HSE06 with spin-orbit coupling predicts that TiNb2C3 (space group P-3m1) has a HSE06+SOC band gap of 0.00 eV.

DFT (r2SCAN) gives L12 Cu3Al (space group Pm-3m) a magnetization M of 0.00 μB/atom.

DFT (r2SCAN) predicts that AlSi7C8(110) (space group F-43m) has a surface energy of 2.91 J/m2.

DFT (r2SCAN) gives Sr3LaNi4H12 (space group Im-3m) a density ρ of 5.47 g/cm³, an energy relative to the most stable decomposition products of 41 meV/atom, a cohesive energy (E_coh) of 3.26 eV/atom and a density of states at the Fermi level of 0.19 per eV per atom.